Computed values

Q: What does DFT-LDA give for ordered Ga0.25Al0.75N (space group P3m1) (-0.8% uniaxial strain along [0001])?
A: The lowest optical phonon at the zone centre (negative if imaginary) is 132.9 cm⁻¹.

Task: estimate the revPBE result for GaLiO2 (space group P4/mmm) (remark: doubtful: it includes the strain energy of another functional's geometry).
Answer: energy relative to the R-3m structure 195.8 meV/atom

Task: estimate the HSE result for a sheet of SnSb2Te4.
Answer: calculated smallest direct gap 0.876 eV

Task: estimate the GGA-PBE result for Ni4CaSrAs4 (space group C2/m).
Answer: density of states within about 0.2 eV of the Fermi level 0.510 states/eV per atom

Task: estimate the WC result for ordered AlP0.5As0.5 (space group P-4m2) (+3% shear strain between [001] and [110]).
Answer: calculated band gap 1.2 eV

Q: What does DFT-LDA give for BAlPSb (space group P3m1)?
A: The calculated smallest direct gap is 1.332 eV.

Task: estimate the MACE-MPA-0 (machine-learned potential) result for Al2Ta3Ti3C4 (space group P3m1) (remark: without LO-TO splitting).
Answer: highest zone-center phonon frequency 638 cm⁻¹

Q: What does GGA-PBEsol give for Mn2Fe2Co10NiPd (space group I4/mmm) (+1% biaxial strain in the (001) plane)?
A: The lattice constant a is 5.035 Å, the lattice constant c is 13.74 Å, the density is 9.302 g/cm³, the mean distance to the nearest neighbour is 2.452 Å, the shortest distance from Mn to its first shell of neighbours is 2.435 Å and the longest distance from Mn to its first shell of neighbours is 2.518 Å.

Q: What does WC give for SnMn2V (space group Fm-3m)?
A: The density of states within about 0.2 eV of the Fermi level is 0.625 states/eV per atom, the mean Fermi velocity is 2.303 10⁵ m/s, the spin polarisation near the Fermi level is -81.86 % and the largest spin moment on one atom is 0.736 μB.

Task: estimate the GGA-PBE result for MgNaBO3 (space group C2/c) (+0.5% uniaxial strain along [100]).
Answer: hole mass (harmonic mean over directions) 1.589 m_e, energy relative to the unstrained cell 0.168 meV/atom and uniaxial stress, positive in tension 0.990 GPa

Q: What does PET-OMAD-S (machine-learned potential) give for HfTiSiGe (space group Pmm2)?
A: The volume is 16 Å³ per atom.

Task: estimate the rev-vdW-DF2 result for MoSSe (space group P-3m1) (at 2 GPa).
Answer: lattice constant a 3.233 Å, lattice constant c 12.04 Å, density 6.310 g/cm³, mean distance to the nearest neighbour 2.485 Å and mean distance from the Mo site to its 6 nearest neighbours 2.485 Å

Q: What does GGA-PBEsol give for HFeO2 (space group Pnma)?
A: The lattice constant a is 9.486 Å, the lattice constant b is 2.788 Å, the lattice constant c is 4.324 Å, the density is 5.161 g/cm³, the mean distance to the nearest neighbour is 1.356 Å and the shortest distance from Fe to another atom is 1.870 Å.
Experimentally, HFeO2 (goethite (α), Pnma) has a density of 4.3 g/cm³ (natural mineral).

Q: What does PET-MAD-S 1.6+D3(BJ) (machine-learned potential) give for GaInAg2S4 (space group I-4)?
A: The shear modulus (Hill average) is 14.60 GPa, the Young's modulus (Hill average) is 40.61 GPa, the elastic constant C11 is 77.12 GPa, the elastic constant C12 is 57.64 GPa, the elastic constant C13 is 55.25 GPa and the elastic constant C33 is 67.55 GPa.

Q: What does DFT-LDA give for ZnNa2S2 (space group P2_1/c)?
A: The volume is 20 Å³ per atom.

Q: What does GGA-PBE give for SnTiPb2O6 (space group Pmm2) (+1% uniaxial strain along [100])?
A: The hole mass (harmonic mean over directions) is 0.622 m_e, the energy relative to the unstrained cell is 0.474 meV/atom and the uniaxial stress, positive in tension is 1.177 GPa.